Calculated properties

Crystal; Case; Method; Remark; Segregation energy from the same sort of site in bulk TiSi2 (negative if bound) at the most stable site [eV]
substitutional Mo on Ti sites at the (131) twin boundary in C54 TiSi2; 1.37 solute atoms per nm², with a the shortest axis and c the longest; DFT (PBEsol); "not checked against measurements; the solute's site lies off the boundary plane"; 0.09